First-principles data

Formula, Symmetry, Method, Result
Ba₄Sn₂F, I4/mmm, r2SCAN meta-GGA, Ba 5d partial density of states at the Fermi level per eV per Ba atom 0.30; Sn 5s partial density of states at the Fermi level per eV per Sn atom 0.008; Sn 5p partial density of states at the Fermi level per eV per Sn atom 1.24; F 2p partial density of states at the Fermi level per eV per F atom 0.007
PuOsB₂, Pnma, r2SCAN meta-GGA, Pu 6d partial density of states at the Fermi level per eV per Pu atom 0.26; Pu 5f partial density of states at the Fermi level per eV per Pu atom 0.93; Os 5d partial density of states at the Fermi level per eV per Os atom 0.30; B 2p partial density of states at the Fermi level per eV per B atom 0.075
Y₄ZnPSe₂, P2/m, r2SCAN meta-GGA, Y 4d partial density of states at the Fermi level per eV per Y atom 0.84; Zn 3d partial density of states at the Fermi level per eV per Zn atom 0.011; P 3p partial density of states at the Fermi level per eV per P atom 0.12; Se 4p partial density of states at the Fermi level per eV per Se atom 0.10
CoGa₂, I4/mmm, r2SCAN meta-GGA, Co 3d partial density of states at the Fermi level per eV per Co atom 0.69; Ga 4s partial density of states at the Fermi level per eV per Ga atom 0.023; Ga 4p partial density of states at the Fermi level per eV per Ga atom 0.18
Sr₆Ga₂N, P2₁/c, r2SCAN meta-GGA, Sr 4d partial density of states at the Fermi level per eV per Sr atom 0.12; Ga 4s partial density of states at the Fermi level per eV per Ga atom 0.002; Ga 4p partial density of states at the Fermi level per eV per Ga atom 0.35; N 2p partial density of states at the Fermi level per eV per N atom 0.016
HfZr₆Al, P4/mmm, r2SCAN meta-GGA, Hf 5d partial density of states at the Fermi level per eV per Hf atom 1.11; Zr 4d partial density of states at the Fermi level per eV per Zr atom 1.13; Al 3p partial density of states at the Fermi level per eV per Al atom 0.43
Mg₄In₁₅Sn, P4/mmm, r2SCAN meta-GGA, In 5s partial density of states at the Fermi level per eV per In atom 0.12; In 5p partial density of states at the Fermi level per eV per In atom 0.28; Sn 5s partial density of states at the Fermi level per eV per Sn atom 0.087; Sn 5p partial density of states at the Fermi level per eV per Sn atom 0.37
ZrV₃C, Pnma, r2SCAN meta-GGA, Zr 4d partial density of states at the Fermi level per eV per Zr atom 0.80; V 3d partial density of states at the Fermi level per eV per V atom 0.94; C 2p partial density of states at the Fermi level per eV per C atom 0.15
Y₂ZnGa₉, P4/mmm, r2SCAN meta-GGA, Y 4d partial density of states at the Fermi level per eV per Y atom 0.39; Zn 3d partial density of states at the Fermi level per eV per Zn atom 0.012; Ga 4s partial density of states at the Fermi level per eV per Ga atom 0.082; Ga 4p partial density of states at the Fermi level per eV per Ga atom 0.21
RaCrN₃, P2₁/m, r2SCAN meta-GGA, Ra 6d partial density of states at the Fermi level per eV per Ra atom 0.028; Cr 3d partial density of states at the Fermi level per eV per Cr atom 0.24; N 2p partial density of states at the Fermi level per eV per N atom 0.090
Cu₂Si, Cmmm, r2SCAN meta-GGA, Cu 3d partial density of states at the Fermi level per eV per Cu atom 0.093; Si 3p partial density of states at the Fermi level per eV per Si atom 0.31
Pd4Cu5Ag, P4/mmm, r2SCAN meta-GGA, Pd 4d partial density of states at the Fermi level per eV per Pd atom 0.21; Cu 3d partial density of states at the Fermi level per eV per Cu atom 0.15; Ag 4d partial density of states at the Fermi level per eV per Ag atom 0.030
Y₂Ag₂Zn₁₅, R3̄m, r2SCAN meta-GGA, Y 4d partial density of states at the Fermi level per eV per Y atom 1.13; Ag 4d partial density of states at the Fermi level per eV per Ag atom 0.037; Zn 3d partial density of states at the Fermi level per eV per Zn atom 0.008
ZnIn2Ga, P4/mmm, r2SCAN meta-GGA, Zn 3d partial density of states at the Fermi level per eV per Zn atom 0.008; In 5s partial density of states at the Fermi level per eV per In atom 0.14; In 5p partial density of states at the Fermi level per eV per In atom 0.29; Ga 4s partial density of states at the Fermi level per eV per Ga atom 0.13; Ga 4p partial density of states at the Fermi level per eV per Ga atom 0.29
PrMg₂Ni₉, R3̄m, r2SCAN meta-GGA, Pr 5d partial density of states at the Fermi level per eV per Pr atom 0.31; Ni 3d partial density of states at the Fermi level per eV per Ni atom 0.72
LaY₂ScO, P4/mmm, r2SCAN meta-GGA, La 5d partial density of states at the Fermi level per eV per La atom 1.11; La 4f partial density of states at the Fermi level per eV per La atom 0.096; Y 4d partial density of states at the Fermi level per eV per Y atom 0.73; Sc 3d partial density of states at the Fermi level per eV per Sc atom 1.17; O 2p partial density of states at the Fermi level per eV per O atom 0.037
Rb₂K₂Hg₂O, C2/m, r2SCAN meta-GGA, Hg 5d partial density of states at the Fermi level per eV per Hg atom 0.002; O 2p partial density of states at the Fermi level per eV per O atom 0.060
V₆CrAl₂, P3̄m1, r2SCAN meta-GGA, V 3d partial density of states at the Fermi level per eV per V atom 0.93; Cr 3d partial density of states at the Fermi level per eV per Cr atom 0.62; Al 3p partial density of states at the Fermi level per eV per Al atom 0.25
YZn₄, I4/mmm, r2SCAN meta-GGA, Y 4d partial density of states at the Fermi level per eV per Y atom 1.27; Zn 3d partial density of states at the Fermi level per eV per Zn atom 0.010
Mg₃ZnSn₂, Ibam, r2SCAN meta-GGA, Zn 3d partial density of states at the Fermi level per eV per Zn atom 0.011; Sn 5s partial density of states at the Fermi level per eV per Sn atom 0.022; Sn 5p partial density of states at the Fermi level per eV per Sn atom 0.49
Ti₃PdC, Imma, r2SCAN meta-GGA, Ti 3d partial density of states at the Fermi level per eV per Ti atom 0.57; Pd 4d partial density of states at the Fermi level per eV per Pd atom 0.13; C 2p partial density of states at the Fermi level per eV per C atom 0.045
YHfPd6, P4/mmm, r2SCAN meta-GGA, Y 4d partial density of states at the Fermi level per eV per Y atom 0.26; Hf 5d partial density of states at the Fermi level per eV per Hf atom 0.34; Pd 4d partial density of states at the Fermi level per eV per Pd atom 0.041
Ca₂Rh₃, Cmce, r2SCAN meta-GGA, Ca 3d partial density of states at the Fermi level per eV per Ca atom 0.12; Rh 4d partial density of states at the Fermi level per eV per Rh atom 0.79
Y₄PtPS₂, P2/m, r2SCAN meta-GGA, Y 4d partial density of states at the Fermi level per eV per Y atom 0.79; Pt 5d partial density of states at the Fermi level per eV per Pt atom 0.17; P 3p partial density of states at the Fermi level per eV per P atom 0.086; S 3p partial density of states at the Fermi level per eV per S atom 0.051
SrAgAu4, F-43m, r2SCAN meta-GGA, Sr 4d partial density of states at the Fermi level per eV per Sr atom 0.37; Ag 4d partial density of states at the Fermi level per eV per Ag atom 0.014; Au 5d partial density of states at the Fermi level per eV per Au atom 0.091
nickel sulphide (NiS), P6₃/m, r2SCAN meta-GGA, Ni 3d partial density of states at the Fermi level per eV per Ni atom 0.60; S 3p partial density of states at the Fermi level per eV per S atom 0.32
Ba₂Mg₄AuGe₃, P4̄m2, r2SCAN meta-GGA, Ba 5d partial density of states at the Fermi level per eV per Ba atom 0.19; Au 5d partial density of states at the Fermi level per eV per Au atom 0.050; Ge 4s partial density of states at the Fermi level per eV per Ge atom 0.013; Ge 4p partial density of states at the Fermi level per eV per Ge atom 0.49
FeTi₃S₆, R3̄, r2SCAN meta-GGA, Fe 3d partial density of states at the Fermi level per eV per Fe atom 0.62; Ti 3d partial density of states at the Fermi level per eV per Ti atom 0.79; S 3p partial density of states at the Fermi level per eV per S atom 0.062
Sc₆CuIn₅, Cmmm, r2SCAN meta-GGA, Sc 3d partial density of states at the Fermi level per eV per Sc atom 0.75; Cu 3d partial density of states at the Fermi level per eV per Cu atom 0.13; In 5s partial density of states at the Fermi level per eV per In atom 0.008; In 5p partial density of states at the Fermi level per eV per In atom 0.23
Y₄Sn₃, I4̄3d, r2SCAN meta-GGA, Y 4d partial density of states at the Fermi level per eV per Y atom 0.16; Sn 5s partial density of states at the Fermi level per eV per Sn atom 0.001; Sn 5p partial density of states at the Fermi level per eV per Sn atom 0.008
ScHfZn, I4mm, r2SCAN meta-GGA, Sc 3d partial density of states at the Fermi level per eV per Sc atom 0.99; Hf 5d partial density of states at the Fermi level per eV per Hf atom 0.98; Zn 3d partial density of states at the Fermi level per eV per Zn atom 0.010
ScPt2Cu, P4/mmm, r2SCAN meta-GGA, Sc 3d partial density of states at the Fermi level per eV per Sc atom 0.092; Pt 5d partial density of states at the Fermi level per eV per Pt atom 0.055; Cu 3d partial density of states at the Fermi level per eV per Cu atom 0.088